Calculated properties

compound; system; functional; remark; result
HBr adsorbed on GaN(0001), with OH on three in four of the top Ga atoms and H2O on the rest; coverage 0.95 per nm², intact; RPBE-D3//r2SCAN+rVV10; "not checked against measurements; the slab has an unscreened polarization field; the surface is metastable, as it has a lower form; at best metastable, as a reacted form is lower in r2SCAN+rVV10"; E_ads (negative for stable adsorption) -0.20 eV
MoOCl4 adsorbate on Mo(321); -; rev-vdW-DF2; this method missed its lab check; "adsorption energy (negative values indicate binding) -6.87 eV; formation energy referenced to solid Mo and gas-phase HCl, H2O and H2 -7.66 eV"
BH2OC(CF3)(CHC(CF3)(O)) adsorbed on the Ir (211) facet; -; RPBE//rev-vdW-DF2; "the same calculation in rev-vdW-DF2 missed its lab check; a bond is so stretched that an adsorbate may be little more than its pieces; some starts fell apart, so it may be short-lived"; "adsorption energy (negative values indicate binding) -1.13 eV; formation energy relative to BH3(g), H2O(g), CH4(g), HF(g) and H2(g) 8.90 eV"
HCN adsorbate on Ru(0001); -; rev-vdW-DF2; this method missed its lab check; "adsorption energy (negative values indicate binding) -2.05 eV; formation energy w.r.t. CH4(g) + NH3(g) + H2(g) 1.16 eV"
Ti(CH3CH(CH3)O)4 adsorbed on Si-terminated C54-TiSi2(111) precovered with 8.8 Si per nm²; 1.82 nm² cell; RPBE//rev-vdW-DF2; "the same calculation in rev-vdW-DF2 missed its lab check on clean surfaces; the search may have missed a lower arrangement of the layer"; adsorption energy (negative values indicate binding) 0.21 eV
adsorbed SiHCl3 on a bare α-Al2O3 (0001) surface; coverage 0.73 per nm², intact; HSE06-D3//r2SCAN+rVV10; "not checked against measurements; at best metastable, as a reacted form is lower in r2SCAN+rVV10; a bond of the surface opens"; E_ads (negative for stable adsorption) -1.55 eV
EtI adsorbed on α-cristobalite SiO2(101) with 2.4 OSiMe3 and 2.4 OH per nm²; coverage 0.61 per nm², intact; rev-vdW-DF2//r2SCAN+rVV10; "not checked against measurements; one of several forms of this termination"; E_ads (negative for stable adsorption) -0.41 eV
BH3 on NH-terminated TiN(111), with 1 ML NH in the next-layer N sites; coverage 1.08 per nm², intact; RPBE; "not checked against measurements; an idealized termination; counts from the monomer, though the vapour can be largely dimers; a bond of the surface opens"; E_ads (negative for stable adsorption) -0.72 eV
adsorbed CH2 on unpassivated Si(100) with a p(2×2) buckled-dimer reconstruction; coverage 0.85 per nm², intact; HSE06-D3//r2SCAN+rVV10; the same calculation in r2SCAN+rVV10 missed its lab check; E_ads (negative for stable adsorption) -4.86 eV
AlMe2Cl adsorbed on β-Si3N4(0001) with 6.0 Si-H and 6.0 NH per nm²; coverage 0.67 per nm², intact; RPA@PBEsol//r2SCAN+rVV10; "not checked against measurements; counts from the monomer, though the vapour can be largely dimers"; E_ads (negative for stable adsorption) -0.94 eV
NiCp2 adsorbed on bare Ge(100), with buckled dimers (p(2×2)); coverage 0.78 per nm², intact; ωB97M-V//r2SCAN+rVV10; "the same calculation in r2SCAN+rVV10 missed its lab check; partly dissociated, with a bond stretched by over 18%"; E_ads (negative for stable adsorption) -1.52 eV
GeH4 on clean MgO(100); coverage 0.71 per nm², intact; r2SCAN+rVV10 in VASP; not checked against measurements; E_ads (negative for stable adsorption) -0.31 eV